We ran TASK on Li2SiS3 [Cmc21] and found that its computed electronic band gap is 4.31 eV.

When Y2RhAs [Cmcm] is calculated with DFT-PBE, the magnetic moment per atom is 0.00 μ_B/atom.

We ran r²SCANh on SrZn2As2 [P-3m1] and found that its computed electronic band gap is 1.23 eV.

When SrTi2Sb2O [P4/mmm] is calculated with DFT (r2SCAN), the highest magnetic moment on any atom is 0.46 μB, the magnetization is 0.00 T, the abs((N_↑ − N_↓)/(N_↑ + N_↓)) at EF is 0.0 % and the energetic preference for ferromagnetism over the lowest-lying alternative ordering is -26 meV per magnetic atom.

When CuNi4O8 [R-3m] (element: Li) is calculated with DFT (r2SCAN), the computed bandgap of the Li-filled structure is 0.00 eV.

When AgCdCrF5 [Pmmm] is calculated with r²SCAN+U, the volumetric mass density is 4.27 g cm⁻³ and the decomposition energy ΔEd (compound minus competing phases) is 359 meV atom⁻¹.

When NaCu2P [Cmcm] is calculated with DFT (r2SCAN), the magnetic moment per atom is 0.00 μ_B/atom.

We ran hybrid DFT (HSE06) on IrSbTe [P213] and found that its computed electronic band gap is 1.26 eV.

We ran HSEsol on CsInSn2Te6 [P-31m] and found that its ΔHf is -0.38 eV/atom.

When Zr6AlSi [Pm-3] is calculated with DFT (r2SCAN), the highest magnetic moment on any atom is 0.11 μB, the magnetization is 0.10 T, the abs((N_↑ − N_↓)/(N_↑ + N_↓)) at EF is 18 % and the energetic preference for ferromagnetism over the lowest-lying alternative ordering is 6 meV per magnetic atom.

We ran PBEsol+U+V (U and V by linear response) on KCuGaF6 [P-421m] (element: Cu) and found that its PBEsol+U+V max. site moment is 0.79 μB.

When LiInSiTe4 [I-4] is calculated with r²SCAN+rVV10, the magnetic moment per atom is 0.00 μ_B/atom.

When Ba2SnOS3 [Ama2] is calculated with r²SCAN+rVV10, the V/N is 26.3 A^3/atom.

We ran r²SCAN+rVV10 on Ta11W3Pt2S2 [P4mm] and found that its volumetric mass density is 16.42 g cm⁻³, its decomposition energy ΔEd (compound minus competing phases) is 67 meV atom⁻¹, its atomization energy per atom is 7.94 eV/atom and its density of states at the Fermi level is 0.65 per eV per atom.

When KCuZrTe3 [Cmcm] is calculated with hybrid DFT (HSE06), the ΔHf is -0.96 eV/atom.

When KCu2P4 [I4/mmm] is calculated with DFT (r2SCAN), the V/N is 18.6 A^3/atom.